* Sr2MgAs2 in Ibam: r2SCAN+rVV10 r2SCAN Boltzmann-transport lattice thermal conductivity κl along the best-conducting direction at room temperature 3.28 W/m·K